DFT results

When a zirconium atom occupying a silicon lattice site in alpha-quartz O2Si (charge -1, spin 1/2, about C2 symmetry, nucleus: O with 1 Si at 1.58 Å and 1 Zr at 2.00 Å, 2.0 Å from the atom with the most spin, mean of 2 alike) is calculated with HSE06 (remark: a lower, rearranged state exists), the ¹⁷O A-tensor eigenvalue of smallest magnitude is 1.70 MHz, the ¹⁷O A-tensor eigenvalue of intermediate magnitude is 2.75 MHz, the ¹⁷O A-tensor eigenvalue of largest magnitude is -10.2 MHz and the A_iso^core(¹⁷O) is 2.46 MHz.